Computed values

bare (0001)-oriented Ru, band of the skeletal bend at C bonded to two C and four Ru (mixed with the antisymmetric Ru-C stretch of C bonded to two C and four Ru; antisymmetric Ru-C stretch of CH bonded to two C and two Ru; one mode per cell) at the reacting site after the step RuCp2 → C10H9Ru* + H* (RuCp2 dissociates at a C-H bond of a ring), 1.0 nm² cell by r2SCAN+rVV10 (remark: the product may have lower forms) => share of the assigned vibration in the band 26 %
β-Si₃N₄(0001) surface terminated with 6.0 OH and 6.0 NH per nm², band of the symmetric Hf-Cl stretch of Cl bonded to Hf (one mode per cell) at the reacting site after the step O-H* + HfCl4 → O-HfCl3* + HCl, 1.5 nm² cell by r2SCAN+rVV10 (remark: the product may have lower forms; less sure, as it couples to atoms that were held) => share of the assigned vibration in the band 76 %
amorphous SiO₂ slab bearing 4.1 OH per square nanometer of surface, band of the bend of OH bonded to Si (mixed with the Si-O stretch of OH bonded to Si; motion of the slab's own bonds; the lower in wavenumber of 2 such; one mode per cell) at the reacting site after the step O-H* + Si(nPr)(OMe)3 → O-Si(OMe)3* + C3H8, 1.5 nm² cell by r2SCAN+rVV10 (remark: one small patch, and a learned potential made the glass; the product may have lower forms) => share of the assigned vibration in the band 45 %
hydroxylated α-Al₂O₃(0001) with a bridging OH density of 15.3 nm⁻², band of the bend of OH bonded to three Al (the lower in wavenumber of 2 such; one mode per cell) at the reacting site after the step O-SiMe3* + Al2Me6 → O-Al2Me5* + SiMe4 (earlier: SiMe3(NMe2) binds at O-H and loses NMe2 as HNMe2), 1.4 nm² cell by r2SCAN+rVV10 (remark: the product may have lower forms; less sure, as it couples to atoms that were held) => share of the assigned vibration in the band 79 %
amorphous InGaZnO4 with 6.9 OH per nm², band of the In-O stretch of OH bonded to Ga and In (mixed with the Ga-O stretch of OH bonded to Ga and In; one mode per cell) at the reacting site before the step O-H* + O-AlMe2* → (O)2AlMe* + CH4 (earlier: AlMe3 monomer binds at O-H and loses Me as CH4), 1.2 nm² cell by r2SCAN+rVV10 (remark: one small patch, and a learned potential made the glass; noisy force constants; less sure, as it couples to atoms that were held) => share of the assigned vibration in the band 56 %
AlN(10-10) passivated with one NH₂ group on every outermost Al and one H atom on every outermost N, band of the rock of NH2 bonded to Hf (mixed with the antisymmetric Hf-N stretch of NH2 bonded to Hf; the higher in wavenumber of 2 such; one mode per cell) at the reacting site before the step N-H* + N-Hf(NH2)3* → (N)2Hf(NH2)2* + NH3 (earlier: HfCl4 binds at N-H and loses Cl as HCl, then NH3 replaces the grafted group's Cl with NH2, releasing HCl (three times)), 0.9 nm² cell by r2SCAN+rVV10 => share of the assigned vibration in the band 29 %
bare (110)-oriented Mo, band of the rock of CH3 bonded to Mo and Si (mixed with the rock of CH3 bonded to Si; the highest in wavenumber of 3 such; one mode per cell) at the reacting site before the step Cl* + SiMe3* → SiMe3Cl (earlier: SiMe3Cl dissociates at its bond to Cl), 1.1 nm² cell by r2SCAN+rVV10 => share of the assigned vibration in the band 62 %
hydroxylated (-111) face of monoclinic-phase HfO₂ with singly coordinated OH at 2.3 nm⁻² and bridging OH at 2.3 nm⁻², band of the Hf-O stretch of O bonded to Hf and Mo (mixed with the antisymmetric Hf-O stretch of O bonded to three Hf and Mo; Mo-O stretch of O bonded to three Hf and Mo; one mode per cell) at the reacting site before the step O-MoO2Cl* + H2O → O-MoO2(OH)* + HCl (earlier: MoO2Cl2 binds at O-H and loses Cl as HCl), 1.3 nm² cell by r2SCAN+rVV10 (remark: less sure, as it couples to atoms that were held) => share of the assigned vibration in the band 43 %